Simulation summary

Crystal  Case  Functional  Remark  Result
a-InGaZnO4 (cooling rate 270 K/ps)  In atom (bonded to 5 O at 2.09 to 2.19 Å), pristine, quenched model 5  HSE06 on r2SCAN geometries  such values missed their lab check, which had only other elements; a learned potential made the glass; the sign means little, as η is near 1  ¹¹⁵In quadrupole coupling C_Q (eQV_zz/h) -201 MHz
a-In-Ga-O (cation ratio In:Ga = 3:1)  In atom (bonded to 6 O; 2.89 Å from the defect) at interstitial H (charge +1; as a hydroxyl; nearest metals In at 2.5 Å, In at 2.6 Å, In at 2.8 Å, In at 2.9 Å and In at 2.9 Å)  HSE06 on r2SCAN geometries  such values missed their lab check, which had only other elements; a learned potential made the glass; the sign means little, as η is near 1  ¹¹⁵In quadrupole coupling C_Q (eQV_zz/h) -197 MHz
amorphous In-Ga-Zn-O (In:Ga:Zn = 5:1:6)  In atom (with a share of the trapped electrons; neighbours O at 2.10, 2.12 and 2.15 Å; nearest metal Zn at 2.91 Å; 3.0 Å from the defect) at interstitial H (charge -1; as a hydroxyl; nearest metals In at 2.5 Å, In at 2.6 Å, Zn at 2.6 Å, Zn at 2.7 Å and In at 2.9 Å)  r²SCAN  such values missed their lab check, which had only other elements; a learned potential made the glass; it may ionize in a larger cell; metals trap two of the electrons, and in HSE06 such forms are almost never as stable as charge +1; includes a lasting rearrangement of the glass  ¹¹⁵In quadrupole coupling C_Q (eQV_zz/h) 307 MHz; asymmetry parameter of the nuclear quadrupole interaction 0.28
amorphous In-Ga-Zn-O (In:Ga:Zn = 3:1:2)  In atom (bonded to 6 O; 3.63 Å from the defect) at an O vacancy (charge 0; the missing O was bonded to 3 In; nearest metals In at 1.3 Å, In at 1.9 Å, In at 2.6 Å, In at 3.6 Å and Zn at 3.8 Å)  r²SCAN  such values missed their lab check, which had only other elements; a learned potential made the glass  ¹¹⁵In quadrupole coupling C_Q (eQV_zz/h) -217 MHz; asymmetry parameter of the nuclear quadrupole interaction 0.07
a-In-Zn-O (cation ratio In:Zn = 1:1)  In atom (bonded to 6 O; 3.83 Å from the defect) at interstitial H (charge +1; as a hydroxyl; nearest metals Zn at 2.4 Å, In at 2.5 Å, Zn at 2.6 Å, In at 2.7 Å and Zn at 2.7 Å)  r²SCAN  such values missed their lab check, which had only other elements; a learned potential made the glass; includes a lasting rearrangement of the glass; the sign means little, as η is near 1  ¹¹⁵In quadrupole coupling C_Q (eQV_zz/h) 189 MHz; asymmetry parameter of the nuclear quadrupole interaction 0.90
a-In-Zn-O (cation ratio In:Zn = 1:5)  In atom (bonded to 6 O; 3.49 Å from the defect) at an O vacancy holding one H (charge -1; as H on metal; the missing O was bonded to 4 Zn; nearest metals Zn at 1.8 Å, Zn at 1.9 Å, Zn at 2.4 Å, Zn at 2.6 Å and Zn at 3.2 Å)  HSE06 on r2SCAN geometries  such values missed their lab check, which had only other elements; a learned potential made the glass; it may ionize in a larger cell; metals trap two of the electrons, and in HSE06 such forms are almost never as stable as charge +1  ¹¹⁵In quadrupole coupling C_Q (eQV_zz/h) -242 MHz
amorphous In-Ga-Zn-O (In:Ga:Zn = 2:1:1)  In atom (neighbours O at 2.00, 2.03, 2.09 and 2.12 Å; nearest metal In at 3.16 Å; 2.61 Å from the defect) at an O vacancy (charge +2; the missing O was bonded to 3 In and 1 Zn; nearest metals In at 2.4 Å, Zn at 2.5 Å, In at 2.6 Å, In at 2.6 Å and In at 3.4 Å)  LAK on r2SCAN geometries  such values missed their lab check, which had only other elements; a learned potential made the glass  ¹¹⁵In quadrupole coupling C_Q (eQV_zz/h) 457 MHz; asymmetry parameter of the nuclear quadrupole interaction 0.48
amorphous In-Ga-Zn-O (In:Ga:Zn = 2:1:3)  In atom (bonded to 5 O and 1 H; to 6 O without the defect; 2.11 Å from the defect) at an O vacancy holding one H (charge -1; as H on metal; the missing O was bonded to 2 In and 1 Zn; nearest metals Zn at 1.8 Å, In at 2.1 Å, In at 2.3 Å, In at 3.3 Å and In at 3.4 Å)  r²SCAN  such values missed their lab check, which had only other elements; a learned potential made the glass; metals trap two of the electrons, and in HSE06 such forms are almost never as stable as charge +1; includes a lasting rearrangement of the glass  ¹¹⁵In quadrupole coupling C_Q (eQV_zz/h) 282 MHz; asymmetry parameter of the nuclear quadrupole interaction 0.78
amorphous In2O3 (a-In2O3)  In atom (bonded to 5 O; 2.88 Å from the defect) at interstitial H (charge -1; as a hydroxyl; nearest metals In at 2.6 Å, In at 2.6 Å, In at 2.8 Å, In at 2.9 Å and In at 3.0 Å)  r²SCAN  such values missed their lab check, which had only other elements; a learned potential made the glass; it may ionize in a larger cell; metals trap two of the electrons, and in HSE06 such forms are almost never as stable as charge +1; includes a lasting rearrangement of the glass  ¹¹⁵In quadrupole coupling C_Q (eQV_zz/h) -342 MHz; asymmetry parameter of the nuclear quadrupole interaction 0.68
amorphous In-Ga-Zn-O (In:Ga:Zn = 4:1:1)  In atom (bonded to 6 O; 3.44 Å from the defect) at interstitial H (charge -1; as a hydroxyl; nearest metals Zn at 2.3 Å, Ga at 2.5 Å, In at 2.5 Å, Zn at 2.7 Å and Ga at 2.8 Å)  HSE06 on r2SCAN geometries  such values missed their lab check, which had only other elements; a learned potential made the glass; it may ionize in a larger cell; metals trap two of the electrons, and in HSE06 such forms are almost never as stable as charge +1; the sign means little, as η is near 1  ¹¹⁵In quadrupole coupling C_Q (eQV_zz/h) 224 MHz
amorphous In-Ga-Zn-O (In:Ga:Zn = 3:1:1)  In atom (neighbours O at 2.07, 2.16, 2.17 and 2.19 Å; H at 1.85 Å; nearest metal In at 3.13 Å; 1.85 Å from the defect) at an O vacancy holding two H (charge 0; as two H on metals; the missing O was bonded to 3 In; nearest metals In at 2.0 Å, In at 2.2 Å, In at 2.5 Å, Zn at 2.6 Å and In at 3.6 Å)  r²SCAN  such values missed their lab check, which had only other elements; a learned potential made the glass  ¹¹⁵In quadrupole coupling C_Q (eQV_zz/h) 174 MHz; asymmetry parameter of the nuclear quadrupole interaction 0.88
amorphous In-Ga-Zn-O (In:Ga:Zn = 1:1:2)  In atom (bonded to 6 O at 2.06 to 2.30 Å), pristine, quenched model 1  r²SCAN  such values missed their lab check, which had only other elements; a learned potential made the glass; the sign means little, as η is near 1  ¹¹⁵In quadrupole coupling C_Q (eQV_zz/h) 183 MHz; asymmetry parameter of the nuclear quadrupole interaction 0.96
amorphous In-Ga-Zn-O (In:Ga:Zn = 4:2:3)  In atom (bonded to 4 O and 1 H; to 5 O without the defect; 2.08 Å from the defect) at an O vacancy holding one H (charge +1; as H on metal; the missing O was bonded to 3 In; nearest metals In at 2.1 Å, In at 2.2 Å, In at 2.4 Å, In at 3.1 Å and In at 3.2 Å)  r²SCAN  such values missed their lab check, which had only other elements; a learned potential made the glass  ¹¹⁵In quadrupole coupling C_Q (eQV_zz/h) 223 MHz; asymmetry parameter of the nuclear quadrupole interaction 0.44
a-In-Ga-O (cation ratio In:Ga = 2:1)  In atom (bonded to 5 O; 2.66 Å from the defect) at an O vacancy holding one H (charge +1; as H on metal; the missing O was bonded to 1 In and 2 Ga; nearest metals Ga at 2.1 Å, Ga at 2.5 Å, In at 3.1 Å, Ga at 3.2 Å and Ga at 3.6 Å)  HSE06 on r2SCAN geometries  such values missed their lab check, which had only other elements; a learned potential made the glass  ¹¹⁵In quadrupole coupling C_Q (eQV_zz/h) 201 MHz
a-In-Ga-O (cation ratio In:Ga = 1:1)  In atom (bonded to 5 O; 3.42 Å from the defect) at an O vacancy (charge +2; the missing O was bonded to 1 In and 2 Ga; nearest metals Ga at 1.9 Å, In at 2.5 Å, Ga at 2.7 Å, In at 3.4 Å and Ga at 3.5 Å)  HSE06 on r2SCAN geometries  such values missed their lab check, which had only other elements; a learned potential made the glass; includes a lasting rearrangement of the glass  ¹¹⁵In quadrupole coupling C_Q (eQV_zz/h) 356 MHz
a-In-Ga-O (cation ratio In:Ga = 1:5)  In atom (bonded to 5 O; 3.91 Å from the defect) at an O vacancy (charge 0; the missing O was bonded to 3 Ga; nearest metals Ga at 1.4 Å, Ga at 1.5 Å, Ga at 2.3 Å, Ga at 2.7 Å and Ga at 3.4 Å)  r²SCAN  such values missed their lab check, which had only other elements; a learned potential made the glass; includes a lasting rearrangement of the glass  ¹¹⁵In quadrupole coupling C_Q (eQV_zz/h) -307 MHz; asymmetry parameter of the nuclear quadrupole interaction 0.66
a-In-Zn-O (cation ratio In:Zn = 2:1)  In atom (bonded to 6 O; 3.26 Å from the defect) at an O vacancy (charge 0; the missing O was bonded to 3 In; nearest metals In at 1.4 Å, In at 2.1 Å, In at 2.4 Å, In at 3.3 Å and In at 3.3 Å)  HSE06 on r2SCAN geometries  such values missed their lab check, which had only other elements; a learned potential made the glass  ¹¹⁵In quadrupole coupling C_Q (eQV_zz/h) 187 MHz